DFT results

compound & system & method & remark & Fermi level above E$_{V}$ at which the stable charge state changes between +1 and 0, with +2% biaxial strain in the (001) plane [eV] \\
\hline
sinoite (Si$_{2}$N$_{2}$O) & Al$_{Si}$–H$_{i}$ center, in its lowest form at each charge & HSE06 & the supercell may bias an open shell's anisotropy; a charge isn't stable at this strain; not checked against measurements & -0.015 \\